* amorphous oxide with a metal composition of In:Ga:Zn = 3:2:1, O atom (bonded to 3 In and 1 Ga; 2.74 Å from the defect) at an O vacancy holding one H (charge +1; as H on metal; the missing O was bonded to 3 In and 1 Ga; nearest metals In at 2.1 Å, In at 2.3 Å, In at 2.3 Å, Ga at 2.4 Å and Ga at 3.7 Å): HSE06 on r2SCAN geometries (remark: such values missed their lab check; a learned potential made the glass) ¹⁷O NMR quadrupolar coupling parameter C_Q -1.71 MHz
* Pt(MeCp)Me3 adsorbed on hydroxylated monoclinic HfO2(001), with 7.6 bridging OH per nm², coverage 0.95 per nm², intact: rev-vdW-DF2//r2SCAN+rVV10 (remark: not checked against measurements) ΔE<sub>ads</sub> (negative means binding) -0.66 eV
* Ti–O bond cleavage in Ti(OH)<sub>3</sub>-OTi(OH)<sub>3</sub> (a cluster model of TiO<sub>2</sub>) by OH⁻ in aqueous solution, +1 explicit H2O, [etchant] = 1 M, hydrolytic route: LC-ωPBE-D3(BJ)/SMD//B3LYP-D4 (remark: this method missed its lab check; the change with temperature is unreliable; the metal has fewer neighbors than in many solids, so may react far more easily than its film; the metal may hold too few waters; with so few waters the barrier may be far off; ωB97M-V's barriers on metals are below measured ones; forms with a further bridge, which can be much lower, were left out) lg(k/s⁻¹) per bond from Eyring theory at 80 °C and c(etchant) = 1 mol/L 8.4
* aqueous cleavage of the Si-O bond of Si(C(CH3)3)(OH)2-OSiH3 (a cluster model of a low-k film or a silane's monolayer) by acid hydrolysis with H3O⁺, associative pathway, 3 additional explicit waters, etchant concentration 1 mol/L: PBE0-D3(BJ)/SMD//B3LYP-D4 (remark: this method missed its lab check; in ωB97M-V/SMD it lies below a neighboring minimum, so is no barrier from that side; probably too high, as the hydronium must stay beside the bond) ΔG of TS2 vs. separated reactants (Si–O cleavage, 25 °C) 101.9 kJ mol⁻¹
* Ru (No. 194), ordered alloy with arsenic at a site fraction x = 1/16 on the ruthenium sublattice, neutral Ru<sub>15</sub>As supercell, space group P-6m2, uniaxial tension along [0001], all other stress components relaxed: DFT (PBEsol) tensile Cauchy stress σ at a strain of 1% 4.86 GPa, tensile Cauchy stress σ at a strain of 2.5% 11.6 GPa, tensile Cauchy stress σ at a strain of 5% 21.4 GPa, tensile Cauchy stress σ at a strain of 7.5% 29.5 GPa, tensile Cauchy stress σ at a strain of 10% 34.8 GPa, tensile Cauchy stress σ at a strain of 11.2% 36.1 GPa
* a-InGaO (In:Ga = 1:5), Ga atom (bonded to 4 O; to 5 O without the defect; 2.47 Å from the defect) at an O vacancy holding one H (charge +1; as H on metal; the missing O was bonded to 4 Ga; nearest metals Ga at 1.9 Å, Ga at 2.1 Å, Ga at 2.5 Å, Ga at 2.7 Å and Ga at 3.0 Å): DFT (r2SCAN) (remark: not checked against measurements; a learned potential made the glass; the structure isn't a minimum in HSE06; includes a lasting rearrangement of the glass; without the cell's charged background, about 0.2 eV higher per unit of positive charge; with the core hole its sign may differ) initial-state contribution to the Ga 1s binding energy shift from the average over Ga atoms in the defect-free film -0.18 eV, initial-state Ga 1s core-level binding energy shift relative to the same atom in the defect-free structure -0.12 eV
* wurtzite CdSe, space group P6₃mc (No. 186), doped with In at 1.39% of the Cd sites (2.4×10^20 cm^-3), periodic neutral dopants, pristine r2SCAN+rVV10 cell: DFT (r2SCAN) (remark: the same calculation in HSE06 missed its lab check) spin-orbit correction to the optical effective mass m*<sub>opt</sub> in a rigid-band model of the pristine host at equal electron density 0.0 %
* loss of one H atom from adsorbed HCOOH to the Mo(321) surface, leaving COOH* and H*, at a chlorine precoverage of 7.2 atoms per nm², periodic surface cell of 1.11 square nanometres: harmonic transition-state theory on rev-vdW-DF2 (remark: this method missed its lab check on clean surfaces' barriers; the layer rearranges into a higher form than its reference, and a lower one may exist; the barrier may be too high, as the path starts above the reactants' lowest state) log10(k<sub>f</sub>/s⁻¹) at 200 °C 7.4, log10(k<sub>f</sub>/s⁻¹) at 300 °C 8.3, log10(k<sub>f</sub>/s⁻¹) at 400 °C 9.0
* CHOH on the (211) surface of rhodium precovered with 2.8 CH<sub>2</sub>CHCH<sub>2</sub> species per nm², periodic surface cell of 1.07 square nanometres: RPBE//rev-vdW-DF2 (remark: the same calculation in rev-vdW-DF2 missed its lab check on clean surfaces; an adsorbed state may be short-lived) change in adsorption energy relative to the clean surface (positive = weaker binding) 0.73 eV
* gaseous Ir(SiCl3)Cl2: ωB97M-V//ωB97X-D3(BJ) lowest-energy spin multiplicity 3
* zircon (ZrSiO<sub>4</sub>), gallium on the silicon site: DFT (r2SCAN) nearest-neighbour distance d<sub>NN</sub> of Ga (neighbour: O), charge 0 1.76 Å, magnitude of the Ga displacement from its lattice site for defect charge 0 0.17 Å, nearest-neighbour distance d<sub>NN</sub> of Ga (neighbour: O), charge -1 1.79 Å, magnitude of the Ga displacement from its lattice site for defect charge -1 0.00 Å
* zirconium nitride ZrN (No. 225), [111] tensile test under a steady hydrostatic tensile preload of 2 GPa, otherwise free to deform, stress and strain zeroed after preloading: DFT (r2SCAN) [1-10] lateral strain at a longitudinal tensile strain of 1% -0.3 %, [1-10] lateral strain at a longitudinal tensile strain of 2.5% -0.7 %, [1-10] lateral strain at a longitudinal tensile strain of 5% -1.3 %, [1-10] lateral strain at a longitudinal tensile strain of 7.5% -1.9 %, [1-10] lateral strain at a longitudinal tensile strain of 10% -2.3 %, [1-10] lateral strain at a longitudinal tensile strain of 12.5% -2.8 %
* W (No. 223), A15-type structure, fully relaxed shear deformation in the (001)[110] system: DFT (r2SCAN) (remark: the structure may change to another form before the highest stress; past the first instability in r2SCAN) ε<sub>⊥</sub> (normal to the slip plane) at shear strain γ = 29.8% 1.3 %, ε<sub>⊥</sub> (normal to the slip plane) at shear strain γ = 31.5% 1.5 %, ε<sub>⊥</sub> (normal to the slip plane) at shear strain γ = 35% 1.6 %, ε<sub>⊥</sub> (normal to the slip plane) at shear strain γ = 38.5% 1.6 %, ε<sub>⊥</sub> (normal to the slip plane) at shear strain γ = 42% 1.5 %, ε<sub>⊥</sub> (normal to the slip plane) at shear strain γ = 43.8% 1.5 %
* AlN (P63mc), recoiling Al atom, wurtzite structure, bonded to 4 N, 192-atom cell at 0 K, kicked along [-0.73 1 -0.27 -0.28], 43° from pointing at a bonded neighbour, on a line that passes 1.0 Å from the N atom 3.5 Å ahead, one trajectory after a recoil of 88.7 eV: r2SCAN molecular dynamics recoil atom kinetic energy after 405.9 fs 0.09 eV
* (100)-oriented β-ZrF<sub>4</sub> surface, reaction Zr(acnac)2* + 2 F* → Zr vacancy + ZrF2(acnac)2(g) (acnac = 4-iminopent-2-en-2-olate) at a top Zr atom (originally bonded to 6 F), in-plane supercell area: 1.54 nm2: HSE06-D3(BJ)//r2SCAN+rVV10 (remark: not checked against measurements; a state may be metastable; crowded by its periodic images) E<sub>des</sub> of the etch product 3.71 eV
* diamond (C), complex of magnesium on a lattice site and germanium on a lattice site, charge +1, spin 1/2, about Cs symmetry, nucleus: Ge with 4 C at 1.85 to 2.35 Å and 1 Mg at 2.25 Å, part of the defect, 2.45 Å from the atom with the most spin: DD-PBE0 on HSE06 geometries e²qQ/h of ⁷³Ge -62.7 MHz, spin density integrated over the atom's Voronoi cell -0.009 electrons
* amorphous In-Zn oxide (In:Zn = 1:3), Zn atom (bonded to 4 O; 2.88 Å from the defect) at interstitial H (charge -1; as a hydroxyl; nearest metals Zn at 2.4 Å, Zn at 2.4 Å, Zn at 2.7 Å, Zn at 2.8 Å and Zn at 2.9 Å): DFT (r2SCAN) (remark: not checked against measurements; a learned potential made the glass; it may ionize in a larger cell; metals trap two of the electrons, and in HSE06 such forms are almost never as stable as charge +1; includes a lasting rearrangement of the glass; without the cell's charged background, about 0.2 eV higher per unit of positive charge; with the core hole its sign may differ) initial-state contribution to the Zn 1s binding energy shift from the average over Zn atoms in the defect-free film 0.04 eV, initial-state Zn 1s core-level binding energy shift relative to the same atom in the defect-free structure -0.22 eV
* clean Al(111), ordered monolayer of the phosphonic acid C10H6F17O3P (R-PO(OH)2 → RPO3* + H2, R = 1H,1H,2H,2H-perfluorodecyl), surface density 3.63 molecules per nm², 1 in each cell: rev-vdW-DF2 (remark: not checked against measurements; a thicker slab binds a little more weakly) average reaction energy per adsorbate (uncoated surface and gas as reference, negative = favourable) -3.87 eV, areal reaction energy ΔE/A (uncoated surface and gas as reference, ΔE < 0 favorable) -14.0 eV/nm²
* AlCl3* → AlCl2* + Cl* step on an Al3Sc(111) slab with Al/Sc termination and 2.5 acac per nm² already adsorbed, 2.03 nm² cell, acac: acetylacetonate: RPBE//rev-vdW-DF2 (remark: the layer rearranges into a higher form than its reference, and a lower one may exist; the barrier may be too high, as the path starts above the reactants' lowest state) energy barrier for the surface reaction from the adsorbed initial state 0.10 eV
* (010) surface of YF<sub>3</sub> with one extra YF<sub>3</sub> unit, reaction Y* + 3 F* + 3 SiCl4(g) → YCl3(g) + 3 SiFCl3(g) at the added Y atom (originally bonded to 6 F), in-plane supercell area: 1.66 nm2: RPBE//r2SCAN+rVV10 (remark: r2SCAN+rVV10 missed its lab check on which materials etch) overall energy of reaction per atom etched 0.80 eV
* LiF(100), ligand transfer F* + AlH(CH3)2 → H* + AlF(CH3)2, which hands H to a top Li atom (originally bonded to 5 F), 1.18 nm² cell: HSE06-D3(BJ)//r2SCAN+rVV10 (remark: not checked against measurements; the ligand ends on another atom) E<sub>rxn</sub>, isolated reactants to isolated products 0.66 eV
* bare InP(110), Cl atom (bonded to P and In of the surface) of reacted ClF3 (split into Cl (on In and P), 2 × F (on In) and F (on P)), coverage 0.68 per nm²: HSE06 ΔSCF on r2SCAN+rVV10 geometries (remark: not checked against measurements; other products may be lower) XPS chemical shift of Cl 2p3/2 vs. Cl bonded to 3 F in ClF<sub>3</sub>(g) -8.26 eV
* SiHCl<sub>3</sub>* → SiHCl<sub>2</sub>* + Cl* on Si-terminated NiSi<sub>2</sub>(111) with 8.7 Cl nm⁻² preadsorbed, periodic surface cell of 1.15 square nanometres: r2SCAN+rVV10//rev-vdW-DF2 (remark: not checked against measurements; the surface itself rearranges; the layer rearranges into a higher form than its reference, and a lower one may exist; an adsorbed state may be short-lived) reaction energy relative to isolated adsorbed species, without coadsorbate interactions 2.07 eV
* amorphous oxide with a metal composition of In:Ga:Zn = 1:1:2, O atom (bonded to 1 Ga and 2 Zn; 3.06 Å from the defect) at an O vacancy holding one H (charge +1; as H on metal; the missing O was bonded to 1 Ga and 3 Zn; nearest metals Zn at 1.8 Å, Zn at 1.8 Å, Zn at 2.2 Å, Ga at 2.7 Å and Zn at 3.3 Å): LAK on r2SCAN geometries (remark: such values missed their lab check; a learned potential made the glass) ¹⁷O NMR quadrupolar coupling parameter C_Q 4.21 MHz